DFT results

ordered Mg$_{0.75}$Zn$_{1.25}$Ge [P$\bar{4}$3m]; DFT (LDA) (remark: doubtful: it includes the strain energy of another functional's geometry); E$_{mix}$ (ref. Mg$_{2}$Ge and Zn$_{2}$Ge, both Fm$\bar{3}$m) -10.70 meV atom⁻¹
Mg7ZnGe4 [P-43m]; PET-OMAD-S (machine-learned potential) (remark: doubtful: the cell and its end members may not have kept one structure); E$_{mix}$ (ref. Mg$_{2}$Ge and Zn$_{2}$Ge, both Fm$\bar{3}$m) 6.840 meV atom⁻¹